Simulation summary

Within PBE, GeSi2N4 (Pm) is found to have a cell parameter a of 7.789 Å, a length of lattice vector b of 2.987 Å, a cell parameter along the c axis of 7.819 Å, a crystallographic density Dx of 3.884 g/cm3, an average nearest-neighbour interatomic distance of 1.758 Å and an angle β between the conventional lattice vectors a and c of 119.7 °.
Within PBE, an Al_Ge center in half-Heusler TiPtGe (1 in 8) is found to have a cell parameter a of 5.993 Å, a mean distance between the dopant and its 4 nearest neighbours of 2.585 Å and an atomic volume change ΔΩ/Ω0 of 0.306 %.